First-principles data

Q: What does r²SCAN give for a neutral Cs vacancy in CsAgO (I4/mmm) (36-atom cell)?
A: The average nearest-neighbor outward relaxation at the defect site is 0.222 Å and the maximum displacement of a host atom from its unrelaxed position is 0.265 Å.

Q: What does PBEsol give for a Ga_Zn center in Ba3Zn2P4 (C2/m, No. 12) (1 in 8)?
A: The ΔE_sub is 0.0 eV.

Q: What does r²SCAN give for an Al_Co⁰ center in CoAl5 (I4/mcm, No. 140) (24-atom cell)?
A: The average nearest-neighbor outward relaxation at the defect site is 0.128 Å and the maximum displacement of a host atom from its unrelaxed position is 0.135 Å.

Task: estimate the r²SCAN result for D019 WCo3 (P63/mmc).
Answer: E_form 0.1 eV atom⁻¹

Q: What does HSE06 give for a Bi_Ge center (site 4 of 5) in SnGe5SeTe5 (P1, No. 1) (1 in 10)?
A: The computed max. energy gap near EF is 0.460 eV and the computed E_LUMO − E_HOMO is 0.000 eV.

Task: estimate the HSE06 result for the CaHgSn (10-10) surface (P63mc, No. 186) (4.2 Å film).
Answer: electronic DOS in a window of about ±0.2 eV centered on the Fermi energy 0.268 states/eV per atom

Task: estimate the rSCAN result for a W_Ta center in HfTaC2 (R-3m, No. 166) (1 in 7) (remark: doubtful: it includes the strain energy of another functional's geometry).
Answer: ΔE_sub 1.7 eV

Task: estimate the vdW-DF3-opt2 result for Nb2WMo4 (R3m).
Answer: electronic DOS in a window of about ±0.4 eV centered on the Fermi energy 0.530 states/eV per atom

Q: What does HSE06 give for Au2AgTe4 (C2/c, No. 15)?
A: The electronic DOS in a window of about ±0.4 eV centered on the Fermi energy is 0.340 states/eV per atom.

Task: estimate the r²SCAN result for Hf2ZrNi3PdAs4 (Cm, No. 8).
Answer: atomic volume 18 Å³/atom

Q: What does HSE06+D3(BJ) give for Ta3ReS6Se2 (Cm)?
A: The electronic DOS in a window of about ±0.4 eV centered on the Fermi energy is 0.278 states/eV per atom.

Task: estimate the r²SCAN result for TiAl3N4 (I4/mmm, No. 139).
Answer: electronic DOS in a window of about ±0.4 eV centered on the Fermi energy 0.271 states/eV per atom

In experiments on undoped ZnSnAs2 (I-42d), the band gap is 0.7 eV.
Q: What does HSE06 give for a Ca_Zn center in chalcopyrite zinc tin arsenide (I-42d, No. 122) (1 in 8)?
A: The computed max. energy gap near EF is 0.658 eV and the computed E_LUMO − E_HOMO is 0.658 eV.

Task: estimate the r²SCAN result for Hf3ZrC2N2 (R3m, No. 160).
Answer: a-axis lattice constant 3.252 Å and unit-cell edge length c 31.93 Å

Task: estimate the PBEsol result for the NaAg2Cl3 (110) surface (I4/mmm, No. 139) (11.0 Å film).
Answer: ionization potential (IP) 5.3 eV

Task: estimate the HSE06 result for the (010) surface of Sr2Sc2O5 (C2/m) (4.1 Å film).
Answer: ionization potential (IP) 5.2 eV